Simulation summary

1. cubic As15 B1 In16 in No. 217: r2SCAN+rVV10 cell volume per atom 27 Å3/atom
2. monoclinic O12 Re2 Y5 in No. 12: r²SCAN cell volume per atom 13 Å3/atom
3. orthorhombic S1 Tl1 Zr3 in No. 63, (130) slab: r²SCAN electron work function 3.9 eV
4. ThNi2In in Pmma: r²SCAN heat of formation -0.5 eV/atom